Computed values

Ag(111) surface carrying 3.5 adsorbed fluorine atoms per nm², with no termination before adsorption, reaction F(g) → F(surface), 0.86 nm² cell by RPBE//r²SCAN+rVV10 (remark: r2SCAN+rVV10 missed its lab check) -> avg. reaction energy, zero to current coverage -3.20 eV
tetragonal SrTiO3(001) (SrO termination), clean at the outset, after O→Cl exchange of 5.0 O per nm² with 2 Cl per O removed, reaction O(surface) + 2 HCl(g) → 2 Cl(surface) + H2O(g), 1.21 nm² cell by rev-vdW-DF2//r²SCAN+rVV10 (remark: not checked against measurements; a rebuilt layer, which a real surface needn't reach) -> avg. reaction energy, zero to current coverage -2.33 eV, mean energy of reaction for raising the coverage from 2.5 per nm² to this value -1.76 eV
InP(110) + 2.7 Cl/nm² (adsorbed on the bare surface), reaction 1/2 Cl2(g) → Cl(surface), 1.47 nm² cell by r²SCAN+rVV10 (remark: this method missed its lab check on metals; a rebuilt layer, which a real surface needn't reach) -> avg. reaction energy, zero to current coverage -2.06 eV, mean energy of reaction for raising the coverage from 1.4 per nm² to this value -2.32 eV
bare anatase TiO2(001) after fluorine-for-oxygen substitution (7.0 O nm⁻² replaced, F:O exchange ratio 2:1), reaction O(surface) + F2(g) → 2 F(surface) + 1/2 O2(g), 1.28 nm² cell by rev-vdW-DF2//r²SCAN+rVV10 (remark: not checked against measurements; the starting surface has a lower form) -> avg. reaction energy, zero to current coverage -4.67 eV
otherwise clean (10-10) surface of β-Si3N4 at an adsorbed HBr coverage of 2.3 nm⁻², reaction HBr(g) → HBr(surface, split or whole), 1.32 nm² cell by HSE06//r²SCAN+rVV10 (remark: not checked against measurements; a rebuilt layer, which a real surface needn't reach) -> avg. reaction energy, zero to current coverage -4.20 eV, mean energy of reaction for raising the coverage from 1.5 per nm² to this value -4.29 eV
hydroxylated rutile SnO2(110) carrying 4.7 atop and 4.7 bridging OH per square nanometre, after 9.3 OH per square nanometre were swapped for Br, reaction OH(surface) + HBr(g) → Br(surface) + H2O(g), 1.29 nm² cell by HSE06//r²SCAN+rVV10 (remark: not checked against measurements; its electronic state is in doubt; sensitive to the slab's thickness) -> avg. reaction energy, zero to current coverage 0.18 eV, mean energy of reaction for raising the coverage from 7.0 per nm² to this value 1.04 eV
hydroxylated bixbyite Y2O3(111) [3.1 bridging OH nm⁻², 0.5 OH nm⁻² → Br], reaction OH(surface) + 1/2 Br2(g) → Br(surface) + 1/2 O2(g) + 1/2 H2(g), 1.94 nm² cell by r²SCAN+rVV10 (remark: not checked against measurements) -> avg. reaction energy, zero to current coverage 0.71 eV
Ge(100)-(2×1), with one OH and one H on each dimer, and every OH on the same side of the row, after replacing 0.8 OH per nm² by Cl, reaction OH(surface) + 1/2 Cl2(g) → Cl(surface) + 1/2 O2(g) + 1/2 H2(g), 1.28 nm² cell by HSE06//r²SCAN+rVV10 (remark: r2SCAN+rVV10 missed its lab check on metals) -> avg. reaction energy, zero to current coverage 1.03 eV
rearranged form of amorphous SiO2 with free OH, after adsorbing 2.8 HCl per nm², reaction HCl(g) → HCl(surface, split or whole), 1.45 nm² cell by r²SCAN+rVV10 (remark: not checked against measurements; a rebuilt layer, which a real surface needn't reach; its edge-sharing tetrahedra may be unusually reactive; one patch of a glass that a learned potential made) -> avg. reaction energy, zero to current coverage -1.28 eV, mean energy of reaction for raising the coverage from 1.4 per nm² to this value -0.69 eV
Rh(100) surface carrying 10.5 adsorbed bromine atoms per nm², with no termination before adsorption, reaction HBr(g) → Br(surface) + 1/2 H2(g), 1.15 nm² cell by RPBE//r²SCAN+rVV10 (remark: r2SCAN+rVV10 missed its lab check; a rebuilt layer, which a real surface needn't reach; r2SCAN+rVV10's magnetism here may be an artefact) -> avg. reaction energy, zero to current coverage -0.55 eV
GaN(10-10) with one OH on each top Ga and one H on each top N, after 4.1 OH per nm² are replaced by Cl, reaction OH(surface) + HCl(g) → Cl(surface) + H2O(g), 0.99 nm² cell by HSE06//r²SCAN+rVV10 (remark: not checked against measurements) -> avg. reaction energy, zero to current coverage -0.48 eV, mean energy of reaction for raising the coverage from 2.0 per nm² to this value -0.43 eV
Nb(110) surface carrying 9.8 adsorbed oxygen atoms per nm², with no termination before adsorption, reaction O(g) → O(surface), 0.92 nm² cell by RPBE//r²SCAN+rVV10 (remark: r2SCAN+rVV10 missed its lab check) -> avg. reaction energy, zero to current coverage -7.11 eV
H-saturated Si(110) (one H bonded to each top Si atom) after 9.6 H per nm² has been adsorbed, reaction 1/2 H2(g) → H(surface), 1.25 nm² cell by RPBE//r²SCAN+rVV10 (remark: r2SCAN+rVV10 missed its lab check on metals; a rebuilt layer, which a real surface needn't reach) -> avg. reaction energy, zero to current coverage 0.07 eV, mean energy of reaction for raising the coverage from 6.4 per nm² to this value 0.05 eV